Simulation summary

## MnIn2Al6 in P-62c
PBEsol results
V/N: 17.6 A^3/atom

## ZnCoAl4O8 in F-43m
PBEsol results
lowest zone-center optical phonon frequency (negative if imaginary): 189.4 cm-1

## ZrCuGe in P4/nmm
PBEsol results
V/N: 16.0 A^3/atom

## ordered Ti0.25Zr0.75SSe in P3m1, -1% strain applied along the [1-100] axis
HSEsol results
calculated energy band gap: 0.73 eV